With PBEsol on r2SCAN geometries, we obtain for Ag migration by the vacancy mechanism in RuTi (Pm-3m) (on Ru's site, paired with a vacancy of Ru, rich limits set by the pure elements or spontaneous vacancies, ignoring other compounds) (remark: the same calculation in r2SCAN missed its lab check; an upper bound; diffusion in real samples may be far faster) a diffusion activation energy at the equilibrium vacancy concentration under Ru-rich conditions of 6.53 eV and a diffusion activation energy at the equilibrium vacancy concentration under Ti-rich conditions of 5.02 eV.